| Crystal | Symmetry | Case | Method | Result | expt. |
|---|---|---|---|---|---|
| SrHfO3 | Cmcm | - | DFT (r2SCAN) | density 7.74 g/cm³; cohesive energy 6.88 eV/atom | SrHfO3 (perovskite): density = 7.74 g/cm³ (from unit-cell volume) |
| IrSBr | R-3 | no spin | r2SCAN+rVV10 | density 8.43 g/cm³; cohesive energy 4.48 eV/atom | - |
| Th2Ta2Fe15 | R-3m | - | DFT (r2SCAN) | density 9.92 g/cm³; energy above competing phases 50 meV/atom; cohesive energy 5.12 eV/atom; states at Fermi level 0.79 per eV per atom | - |
| CrMoO4 | Pnc2 | - | DFT (r2SCAN) | density 5.62 g/cm³; cohesive energy 5.61 eV/atom; states at Fermi level 0.07 per eV per atom | - |
| UPtAs | P6_3/mmc | - | DFT (r2SCAN) | density 13.36 g/cm³; cohesive energy 5.67 eV/atom; states at Fermi level 0.527 per eV per atom | - |
| Zr2MnGe2 | P4/mbm | - | DFT (r2SCAN) | density 7.05 g/cm³; cohesive energy 5.18 eV/atom; states at Fermi level 0.636 per eV per atom | - |
| O3-type sodium thiochromite | R-3m | - | DFT (PBE) | density 3.21 g/cm³; energy above competing phases -70 meV/atom; cohesive energy 3.79 eV/atom | density = 3.3 g/cm³ (caswellsilverite, calculated from cell, X-ray) |
| rutile MnF2 | P42/mnm | - | r2SCAN+U | density 3.89 g/cm³; energy above competing phases -333 meV/atom | density = 3.925 g/cm³ (rutile, X-ray lattice constants) |
| La4Ag6O4Se5 | I4/mmm | - | DFT (r2SCAN) | density 7.16 g/cm³; cohesive energy 4.88 eV/atom | - |
| Cs6FeMo2O10 | P-1 | - | r2SCAN+U | density 4.02 g/cm³; energy above competing phases 52 meV/atom | - |
| U3Pt2AuGa3 | P-62m | - | DFT (r2SCAN) | density 13.74 g/cm³; energy above competing phases 15 meV/atom; cohesive energy 5.12 eV/atom; states at Fermi level 0.64 per eV per atom | - |
| CuIrF6 | P-1 | - | DFT (r2SCAN) | density 6.32 g/cm³; energy above competing phases -58 meV/atom; cohesive energy 3.77 eV/atom | - |
| KZn3InO5 | P21/m | - | DFT (r2SCAN) | density 5.72 g/cm³; energy above competing phases 61 meV/atom; cohesive energy 3.83 eV/atom | - |
| SmCu2O4 | C2/c | - | DFT (r2SCAN) | density 7.16 g/cm³; energy above competing phases -48 meV/atom | - |
| Rb3Mg2HgBi3 | Cmme | - | r2SCAN+rVV10 | density 5.93 g/cm³; energy above competing phases 30 meV/atom; cohesive energy 2.12 eV/atom | - |
| YScPt2 | Pmn2_1 | - | DFT (r2SCAN) | density 10.73 g/cm³; energy above competing phases 10 meV/atom; cohesive energy 6.20 eV/atom; states at Fermi level 0.54 per eV per atom | - |
| LaIrAs2 | Pnma | - | DFT (r2SCAN) | density 9.30 g/cm³; cohesive energy 5.18 eV/atom; states at Fermi level 0.379 per eV per atom | - |
| ordered Sr0.5Ca0.5ZrO3 | P2_1/m | - | DFT (r2SCAN) | density 5.03 g/cm³; energy above competing phases 11 meV/atom; cohesive energy 6.81 eV/atom | - |
| TlAgCd2S4 | P-42c | - | r2SCAN+rVV10 | density 5.49 g/cm³; cohesive energy 3.04 eV/atom | - |
| Th13Co8Au6Pb13 | R3 | - | DFT (r2SCAN) | density 12.03 g/cm³; energy above competing phases 31 meV/atom | - |
| PH5Cl4 | Cc | - | r2SCAN+D4 | density 1.74 g/cm³; energy above competing phases 6 meV/atom | - |
| Sc4Fe2AlSi3 | Cm | - | DFT (r2SCAN) | density 3.94 g/cm³; energy above competing phases 48 meV/atom; cohesive energy 4.91 eV/atom; states at Fermi level 0.44 per eV per atom | - |
| Na2AgCuF6 | P2_1/c | - | DFT (r2SCAN) | density 4.37 g/cm³; energy above competing phases 0 meV/atom; cohesive energy 3.59 eV/atom | - |
| Th6PbSnC2 | Fm-3m | - | DFT (r2SCAN) | density 10.99 g/cm³; cohesive energy 6.11 eV/atom; states at Fermi level 0.85 per eV per atom | - |